amorphous AlF$_{3}$, reaction Al(CO)* + 3 F* → Al vacancy + AlF3(CO)(g) at a top Al atom (originally bonded to 5 F), 1.39 nm² surface cell by rev-vdW-DF2//r²SCAN+rVV10 (remark: not checked against measurements; a state may be metastable; one site of one small amorphous model) -> energy change on desorption of the etch product 3.17 eV
fluorinated (-111)-oriented slab of monoclinic ZrO$_{2}$ with 18.0 × 10¹⁴ fluorine atoms per cm², reaction Zr(NH3)2* + 4 F* → Zr vacancy + ZrF4(NH3)2(g) at a top Zr atom (originally bonded to 6 F; already out on the surface, 6.4 Å from its lattice site), 1.33 nm² supercell with the surface rebuilt by HSE06-D3(BJ)//r²SCAN+rVV10 (remark: not checked against measurements; the last uptake includes an O atom's return to its site; the surface has many rebuilt forms, and lower ones may exist; the surface is metastable, as it has a lower form) -> energy change on desorption of the etch product 3.57 eV